* a bilayer of α-In2Se3-type Al2Te3 (fourfold side down) on α-In2Se3-type Al2Te3 (fourfold side up) midway between AcBbA BaAcB and AcBbA CbBaC stacking, sites lettered from the bottom, anions in capitals: HSE06-D3(BJ) on r2SCAN+rVV10 geometries (remark: not checked against measurements; sensitive to the layer spacing, which this method didn't relax) energy relative to AcBbA BaAcB stacking 27.92 meV per unit cell